{"compound": "low-density amorphous InGaZnO4 (4.75 g/cm³)", "system": "O atom (of a hydroxyl; neighbours Ga at 1.90 Å (which has 4 O), Zn at 2.07 Å (5 O), In at 2.52 Å (5 O); H at 0.972 Å; 0.97 Å from the defect) at interstitial H (charge -1; as a hydroxyl; nearest metals Ga at 2.5 Å, Zn at 2.5 Å, Ga at 2.9 Å, Zn at 2.9 Å and Zn at 3.2 Å)", "method": "r²SCAN ΔSCF", "remark": "a learned potential made the glass; metals trap two of the electrons, and in HSE06 such forms are almost never as stable as charge +1; includes a lasting rearrangement of the glass; without the cell's charged background, about 0.2 eV higher per unit of positive charge", "core-level O 1s binding-energy shift (relative to its element's mean in the defect-free film) [eV]": 1.45}